DFT results

According to BLYP, a (110)-cut slab of AlAs (aluminum arsenide) (about 8 Å thick, with Sb for the outermost As) has a calculated band gap of 0.6 eV. At the r2SCAN level, intermetallic CrAu4 (I4/m, No. 87) shows a calculated band gap of 0.0 eV. According to PBE, the (11-20) surface of α-GeTe (R3m) (12.7 Å film) has a calculated band gap of 0.7 eV. Measurements on bulk GeTe (R3m) find an optical gap of 0.8 eV (crystalline, approximate absorption edge, probably Burstein-shifted above the true gap). According to PBEsol, the (010) surface of scandium aluminum nitride (Sc2AlN3) (Immm, No. 71) (8.9 Å film) has a calculated band gap of 0.6 eV.